First-principles data

Within DFT-PBEsol, BaCa₃O₄ in C2/m is found to have a hole eff. mass (directional harmonic avg.) of 0.916 m₀.

Within DFT-PBEsol, beta-trisilicon tetranitride in P6₃/m ((0001) plane strained biaxially by -1%) is found to have a hole eff. mass (directional harmonic avg.) of 0.970 m₀, an E_strained − E_unstrained of 3.757 meV/atom and a ⟨σ∥⟩ (tension positive) of -5.620 GPa.

Within DFT-PBEsol, SrPbTi₂O₆ in Amm2 is found to have a hole eff. mass (directional harmonic avg.) of 0.617 m₀.

Within DFT-PBEsol, Pb₃SnTi₂O₉ in Pm (remark: doubtful) is found to have a hole eff. mass (directional harmonic avg.) of 0.567 m₀.